With GW (G0W0 from r2SCAN), we obtain for SrTe2 [Pnma, #62] a calculated widest gap in the density of states around E_F of 1.153 eV and a calculated energy of the lowest unoccupied state relative to the highest occupied state of 1.153 eV.
Calculations on the L12 AuCu3(311) surface (thickness t = 6.7 Å) with DFT-PBEsol yield a surface energy of 1.7 J m⁻².
Calculations on a (100) thin film of Pd4AgSn (film thickness ~8 Å, plane indexed on the ordered lattice, Cu replacing the outermost Pd atoms) with DFT-PBEsol (remark: doubtful) yield a density of states within about 0.2 eV of the Fermi energy of 0.412 states/eV per atom.
Calculations on the MgCdZnTe3(010) surface [Imm2, #44] (thickness t = 4.5 Å) with hybrid DFT (HSE06) yield a surface energy of 0.2 J m⁻².
Calculations on the CoMnS3(010) surface [P21/m, #11] (thickness t = 9.8 Å) with DFT-PBEsol (remark: doubtful) yield a magnetic moment of 0.2 Bohr magnetons per atom.
Calculations on the (100) surface of Sc2Ga3AlN6 [C2/m] (9.1 Å film) with DFT (r2SCAN) yield an electron affinity χ of 2.8 eV.
Calculations on Be substituting for Cu in stannite Cu2CdSnSe4 [I-42m] (1 in 10) with optPBE-vdW (remark: doubtful: it includes the strain energy of another functional's geometry) yield a ΔE_sub of -0.5 eV.
Calculations on Pd2Sn [P-62m, #189] with PET-OMAD-S (machine-learned potential) yield a Voigt–Reuss–Hill shear modulus of 48.70 GPa, a VRH Young's modulus of 131.7 GPa, a stiffness matrix element C11 of 235.4 GPa, a stiffness matrix element C12 of 138.8 GPa, a stiffness matrix element C13 of 118.9 GPa and a stiffness matrix element C33 of 156.9 GPa.
With PET-OMAD-S (machine-learned potential), we obtain for the (11-20) surface of SrMgAuAg [R3m] (9.4 Å film) a surface energy of 0.7 J m⁻².
With DFT-PBEsol, we obtain for a (101) film of BaCo2N2 (about 8 Å thick (on the ordered crystal's own axes), with Zn for the outermost Co) a work function of 3.5 eV.
Calculations on Nb_{Ge} in thortveitite-type scandium pyrogermanate (1 out of 6) with hybrid DFT (HSE06) yield a calculated widest gap in the density of states around E_F of 4.318 eV, a calculated energy of the lowest unoccupied state relative to the highest occupied state of 1.704 eV, a cell spin magnetic moment of 1 Bohr magnetons and a largest local spin magnetic moment μ_spin of 0.467 Bohr magnetons.
With DFT (LDA), we obtain for a (110) slab of uranium arsenide (UAs) [Pm-3m, #221] (thickness t = 12.2 Å) a work function of 3.7 eV.
Calculations on a (10-11) thin film of BaFe2H6 (film thickness ~9 Å, plane indexed on the ordered lattice, Cl replacing the outermost H atoms) with DFT-PBEsol (remark: doubtful: the cells may differ in a second way, such as a distortion that only some of them made, so their differences needn't come from the stated change) yield a density of states within about 0.2 eV of the Fermi energy of 0.433 states/eV per atom, a DOS spin polarization near E_F of -64.89 % and a largest local spin magnetic moment μ_spin of 2.278 Bohr magnetons.
With DFT (r2SCAN), we obtain for the LaRuSbO6(11-20) surface [P312, #149] (thickness t = 5.3 Å) a largest local spin magnetic moment μ_spin of 0.869 Bohr magnetons.
Calculations on Na substituting for Mg in LiNbO3-type MgTiO3 [R3c] (1 in 8) with hybrid DFT (HSE06) yield a calculated widest gap in the density of states around E_F of 4.453 eV, a calculated energy of the lowest unoccupied state relative to the highest occupied state of 0.294 eV, a cell spin magnetic moment of 1 Bohr magnetons and a largest local spin magnetic moment μ_spin of 0.196 Bohr magnetons. In experiments on undoped MgTiO3 (geikielite, R-3), the band gap is 3.7 eV.
With rev-vdW-DF2, we obtain for SrAu2ZnSn [I-4m2, #119] a density of states within about 0.4 eV of the Fermi energy of 0.447 states/eV per atom.
With DFT (r2SCAN), we obtain for Va_{Rh}^0 in MgRh2Si [Fm-3m, #225] (32-atom host supercell) a density of states within about 0.4 eV of the Fermi energy of 0.293 states/eV per atom.
With DFT (r2SCAN), we obtain for Ba3Hf3As5P [Cm, #8] a ΔH_f of -1.3 eV/atom.
Calculations on Va_{Ti}^0 in Ti2NbTa2C5 [R-3m, #166] (40-atom cell, chemical potentials of the pure elements) with PET-MAD-S 1.6 (machine-learned potential) yield a ΔE_f of 7.6 eV.
With hybrid DFT (HSE06), we obtain for Co3GaGe2 [P6/mmm, #191] a density of states within about 0.4 eV of the Fermi energy of 0.233 states/eV per atom, a DOS spin polarization near E_F of -17.33 % and a largest local spin magnetic moment μ_spin of 0.494 Bohr magnetons.
With DFT (r2SCAN), we obtain for Va_{Sc}^0 (6-fold site) in Sc8ZrN6 [R-3, #148] (30-atom host supercell) a mean outward relaxation of the nearest neighbours around the defect of 0.161 Å and a maximum host-atom displacement of 0.166 Å.
Calculations on In_{Sn} in Ca3PtGa3Sn2 [P31m, #157] (1 out of 6) with r2SCAN+D3(BJ)-ATM (remark: doubtful: it includes the strain energy of another functional's geometry) yield a ΔE_sub of 0.6 eV.
With DFT-PBEsol, we obtain for a vanadium atom occupying a Ta lattice site in ordered Ta0.25Nb0.75C [Pm-3m, #221] (1 out of 4) a density of states within about 0.4 eV of the Fermi energy of 0.368 states/eV per atom.
Calculations on the Ti5Sn(100) surface [Cmmm, #65] (thickness t = 6.0 Å) with DFT (r2SCAN) yield a calculated E_gap of 0.0 eV.
With DFT (r2SCAN), we obtain for ZnSiSbAs [I212121, #24] a hole eff. mass (directional harmonic avg.) of 0.138 mₑ, a Voigt–Reuss–Hill shear modulus of 40.17 GPa, a VRH Young's modulus of 99.96 GPa, an isotropic Poisson ratio (VRH) of 0.244, a polycrystalline longitudinal elastic wave velocity v_l of 4.902 km s⁻¹ and a polycrystalline shear wave velocity of 2.852 km s⁻¹.
With BEEF-vdW, we obtain for a two-dimensional structure of VSn2S6 [R-3, #148] (layer number N = 1) (remark: doubtful: the cells may differ in a second way, such as a distortion that only some of them made, so their differences needn't come from the stated change) an energy of cleavage of 0.2 J m⁻².
With DFT-PBEsol, we obtain for Ga_{i}^0 in GaAl4P4As [Cm, #8] (30-atom cell, chemical potentials of the pure elements) a ΔE_f of 3.0 eV.
With r2SCAN+rVV10, we obtain for Ni_{Zn} (site 4 of 5) in Sr2PtZn7 [C222, #21] (1 out of 21) (remark: doubtful: it includes the strain energy of another functional's geometry) a ΔE_sub of 0.4 eV.
With r2SCAN+D3(BJ), we obtain for a two-dimensional structure of Ta2Mo3S10 [Cm, #8] (layer number N = 1) a calculated E_gap of 0.0 eV.
Calculations on the CaMg6Zn6(10-11) surface [P6/mmm, #191] (thickness t = 12.6 Å) with optB88-vdW yield a calculated E_gap of 0.0 eV.
With DFT-PBEsol, we obtain for Pb substituting for Sb in La2Ni4SbAs3 [P-4m2] (1 in 4) a ΔE_sub of 1.1 eV.
Calculations on Sb_{Si} in Zr3GeSi [C2/m, #12] (1 out of 6) with PET-MAD-S 1.6 (machine-learned potential) yield a ΔE_sub of 0.6 eV.